DFT results

Task: estimate the r²SCAN+SOC result for Cu$_{2}$HgIn$_{2}$Se$_{5}$ (space group Cm, #8).
Answer: theoretical E$_{g}$ 0.0 eV

Task: estimate the revM06 result for Na2YAuI5Br (space group P1).
Answer: theoretical minimum direct band gap 5.266 eV

Q: What does optB88-vdW give for LaPdSiN (space group P4/nmm, #129)?
A: The theoretical E$_{g}$ is 0.0 eV.

Q: What does r²SCAN give for Ba$_{2}$IrO$_{4}$ (space group I4/mmm, #139) (+3.6% shear strain between [100] and [001]) (remark: without LO-TO splitting)?
A: The maximum zone-center phonon frequency (no LO-TO splitting) is 551 1/cm.

Q: What does HSE give for Ca$_{2}$AgAl$_{7}$ (space group P4mm, #99)?
A: The theoretical E$_{g}$ is 0.0 eV.

Q: What does MACE-MPA-0 (machine-learned potential) give for calcium metavanadate (space group C2/m, #12) (-1% uniaxial strain along [001]) (remark: doubtful: it relaxed to a cell whose proportions differ from the given one's by over 8%)?
A: The energy difference ΔE with respect to the unstrained lattice is 0.227 meV per atom and the longitudinal stress in uniaxial tension (+) or compression (−) is -0.449 GPa.

Task: estimate the HISS result for LaSc$_{2}$NSe$_{2}$ (space group P$\bar{3}$m1, #164).
Answer: theoretical E$_{g}$ 0.0 eV

Q: What does GGA-PBEsol give for Hf$_{4}$LiCu (space group Cmmm, #65)?
A: The atomic volume is 18 Å3/atom.